{"formula": "SrMnNiP2", "sg": "I-4m2", "xc": "DFT-r2SCAN", "resistivity times mean free path along worst axis [×10⁻¹⁶ Ω m²]": 34.6, "spin polarisation of current [%]": 100}